First-principles data

At the r2SCAN+rVV10 level, 3-hexyne adsorbed on amorphous SiO2 with 4.1 OH per nm² (adsorbed without dissociation, 0.69/nm²) (remark: one small patch, and a learned potential made the glass; the surface is metastable, as it has a lower form) shows an E_def,surf of 0.12 eV, a deformation energy of the adsorbate of 0.01 eV, an adsorbate-surface interaction energy E_int at the adsorbed geometry of -1.01 eV and a ΔEc,nl on adsorption (nonlocal dispersion term) of -0.33 eV. According to r2SCAN+rVV10//PBE0-D3(BJ), the gas-phase reaction Pt(MeCp)(CH3)3 → Pt(MeCp)(CH3)2 + CH3 (remark: not checked against measurements) has a ΔrH(298 K) of 203.2 kJ mol⁻¹.